Calculated properties

Task: estimate the RPBE on rescaled r2SCAN geometries result for a freestanding 1.23 nm thick membrane with (111) surface orientation, made of CoSi2 (Fm-3m) (12-atomic-layer slab, both surfaces Si-terminated, unrelaxed spacing of 0.77 Å to the subsurface Co layer, ordered H adlayer (8.2 atoms/nm²) on the top surface, T = 300 K, transport along [1-21]) (remark: not checked against measurements).
Answer: ballistic conductance per width (Fermi level shifted by -0.2 eV) 10.9 G₀/nm, ballistic conductance per width (Fermi level shifted by -0.1 eV) 11.6 G₀/nm, ballistic conductance per width (Fermi level shifted by +0.1 eV) 10.3 G₀/nm and ballistic conductance per width (Fermi level shifted by +0.2 eV) 9.89 G₀/nm

Task: estimate the LDA result for anti-aligned bilayer SnS2 under interlayer sliding (initial stacking AbC AcB, final stacking AbC BaC) (under a normal load of 1 GPa, stacking sequence read from the bottom, uppercase = anion) (remark: not checked against measurements).
Answer: lattice constant (fixed at the lone layer's) 3.619 Å, change in the electrostatic potential step (vacuum above minus below) -79.8 mV, switchable 2D polarization (half the magnitude of the change in the vertical dipole per area) 0.353 pC/m, sliding barrier 33.49 meV per unit cell, sliding barrier per area 2.953 meV/Å² and peak interlayer shear stress 715 MPa

Q: What does r²SCAN give for an In atom (bonded to 6 O; 3.66 Å from the defect) at interstitial H (charge -1; as H on metal; nearest metals In at 1.8 Å, In at 1.9 Å, Zn at 2.6 Å, Ga at 2.8 Å and In at 3.4 Å) in low-density amorphous InGaZnO4 (5.24 g/cm³) (remark: not checked against measurements; a learned potential made the glass; usually not the lowest form at this charge; includes a lasting rearrangement of the glass; without the cell's charged background, about 0.2 eV higher per unit of positive charge; with the core hole its sign may differ)?
A: The initial-state In 1s binding-energy shift (relative to its element's mean in the defect-free film) is -0.36 eV and the initial-state In 1s binding-energy shift (relative to the same atom without the defect) is 0.10 eV.

Task: estimate the HSE06 ΔSCF on r2SCAN+rVV10 geometries result for a Br atom (bonded to Ta; Br-Ta 2.48 Å; one of 2 alike) of gaseous tantalum pentabromide (TaBr5) (free molecule) (remark: its lab check passed, but lacked some of these elements).
Answer: core-level Br 3d5/2 binding energy (from the vacuum level, calibrated to one measured line) 75.59 eV and core-level Br 3d5/2 binding-energy shift (relative to Br bonded to H in gaseous HBr) -1.77 eV